Computed values

Cs2Na2CdP2 (No. 166) by SCAN+rVV10 → mean atomic volume 35 Å³ per atom
Ni2AgZn (No. 123) by DFT-LDA → mean atomic volume 12 Å³ per atom